RuCo2Ni2 in C2/m, (001) surface, 10.6 Å film; HSE12s (remark: doubtful); work function Φ 3.59 eV
CoPt2Cu in R3m; DFT-PBEsol; electronic density of states near the Fermi level (within about 0.2 eV) 0.829 states/eV per atom; average Fermi velocity 4.176 10⁵ m/s; spin polarization near the Fermi level -48.91 %; Voigt–Reuss–Hill shear modulus 96.54 GPa; VRH Young's modulus 255.1 GPa; second-order elastic constant C11 432.6 GPa
TaNbW2 in F-43m; vdW-DF-cx; electronic density of states near the Fermi level (within about 0.4 eV) 0.692 states/eV per atom
CsGdCdSe3 in Cmcm, neutral Cd-site vacancy (V_{Cd}), 36-atom cell; DFT-PBEsol; net spin magnetic moment per cell 40 μ_B; maximum spin magnetic moment on a single atom 6.916 μ_B
Na2BiInSe4 in P2/m, neutral Na-site vacancy (V_{Na}) (site 2 of 2), 32-atom cell; DFT-r2SCAN; average displacement of first-nearest-neighbor atoms away from the defect site 0.018 Å; greatest distance moved by any host atom 0.066 Å
BaSrAg2Zn2 in P-3m1, (11-20) surface, 9.2 Å film; DFT-r2SCAN; work function Φ 2.96 eV
Sr2Ag2ZrS5 in C2/m, (010) surface, 5.8 Å film; DFT-HSE06; E_vac − E_CBM 4.17 eV
Mg4Ag5Bi in P4/mmm, (110) surface, 7.1 Å film; PET-OMat-S (machine-learned potential); surface energy σ 0.64 J/m^2
SrSiAs2O8 in C2/m; r2SCAN+D4; volume per atom 12.4 Å³/atom
KHS in Cmcm, Sb dopant on a S site (Sb_{S}), 1 in 8; HSE12s; calculated maximum gap around the Fermi energy 1.730 eV; calculated energy gap between occupied and unoccupied states 1.006 eV; net spin magnetic moment per cell 1 μ_B; maximum spin magnetic moment on a single atom 0.535 μ_B
MoCr7 in R-3m; DFT-r2SCAN; unit-cell edge length a 8.135 Å; unit-cell parameter c 9.986 Å
NiF4 in P-1, Cl dopant on a F site (Cl_{F}) (3-fold site), 1 in 28; DFT-r2SCAN; net spin magnetic moment per cell 14 μ_B; maximum spin magnetic moment on a single atom 1.750 μ_B
In4Ga2P3As3 in Pm, neutral In-site vacancy (V_{In}) (site 3 of 4), 24-atom cell, from the pure elements; BLYP (remark: doubtful: it includes the strain energy of another functional's geometry); defect formation enthalpy ΔHf 1.72 eV
La2NiGa8 in Cmmm, Sc dopant on a La site (Sc_{La}), 1 in 6; DFT-r2SCAN; electronic density of states near the Fermi level (within about 0.4 eV) 0.416 states/eV per atom
MgRhCuSn in F-43m, (110) surface, 8.9 Å film; DFT-PBEsol; surface energy σ 1.03 J/m^2
cotunnite HfO2 in Pnma, Fe substituting for Hf, 1 in 8; DFT-HSE06 (remark: doubtful); calculated maximum gap around the Fermi energy 2.659 eV; vs experiment: HfO2 (phase not stated): band gap 5.6 eV (approximate, gate dielectric)
Hf3Zr4N7 in C2/m, neutral Hf vacancy (site 1 of 2), 42-atom cell, from the pure elements; DFT-HSE06 (remark: doubtful: it includes the strain energy of another functional's geometry); defect formation enthalpy ΔHf 2.22 eV
γ-Ag9In4, neutral Ag on the In site (Ag_{In}) (9-fold site), 52-atom cell, Ag-rich; DFT-r2SCAN (remark: doubtful); defect formation enthalpy ΔHf -0.20 eV
Ca3Cu2O5 in Immm, neutral interstitial O (O_{i}), 50-atom cell; r2SCAN+rVV10; electronic density of states near the Fermi level (within about 0.4 eV) 0.199 states/eV per atom
Ga2AlP3 in P3m1, neutral Al-site vacancy (V_{Al}) (site 1 of 2), 36-atom cell; DFT-PBEsol; average displacement of first-nearest-neighbor atoms away from the defect site -0.207 Å; greatest distance moved by any host atom 0.209 Å
TiS2I2, Hf dopant on a Ti site (Hf_{Ti}) in a sheet, 1 in 8; HISS; valence band maximum below the vacuum level 6.76 eV
Ce2Cu2O2TeS in Imma; DFT-HSE06; net magnetic moment μ 0.25 μB per atom
LaScP in I4/mmm, (100) surface, 6.3 Å film; DFT-r2SCAN; electronic density of states near the Fermi level (within about 0.2 eV) 1.068 states/eV per atom
beta-B3Si, Pd dopant on a B site (Pd_{B}) (site 2 of 4), 1 in 24; DFT-r2SCAN; unit-cell edge length a 8.407 Å; lattice parameter b 12.87 Å; unit-cell parameter c 6.218 Å; mean distance between the dopant and its 6 nearest neighbours 2.159 Å; relative change in volume per atom 3.254 %
Hf3V in Fm-3m; MS2; calculated Eg 0.00 eV
MoFeRh14 in P4/mmm, Pd substituting for Rh (site 2 of 5), 1 in 28; DFT-PBEsol; substitution energy -0.05 eV
BaSrMgAs2 in Cmc21, (110) surface, 13.1 Å film; DFT-r2SCAN; E_vac − E_CBM 1.68 eV
ZnAlNO in Pca21, (100) surface, 11.0 Å film; DFT-r2SCAN; valence band maximum below the vacuum level 5.66 eV
Ru2B3 in P63/mmc, Sc dopant on a Ru site (Sc_{Ru}), 1 in 16; BEEF-vdW; substitution energy 1.18 eV
Ni2HfSi in Pmma, (001) surface, 12.1 Å film; DFT-PBEsol; work function Φ 4.10 eV
KLi2F3 in I4/mmm, neutral F vacancy (4-fold site), 54-atom cell; WC; calculated maximum gap around the Fermi energy 5.517 eV; calculated energy gap between occupied and unoccupied states 1.092 eV
VS in Pnma, (110) surface, 8.3 Å film; DFT (LDA); electronic density of states near the Fermi level (within about 0.2 eV) 0.829 states/eV per atom